First-principles data

Ca2ZnO2Br2 in C2/m | MACE-MPA-0 (machine-learned potential) | lowest optical phonon at the zone centre (negative if imaginary) 53.91 cm⁻¹